DFT results

SCAN gives rhombohedral NaNCO (space group R3m, rhombohedral) an effective mass of electrons of 0.62 m0.